| compound | space group | case | functional | surface energy σ [J/m^2] |
|---|---|---|---|---|
| hexagonal Ni₃PdP₂(213̄2) surface | P6̄2m, #189 | nonmagnetic calculation | DFT-r2SCAN | 1.08 |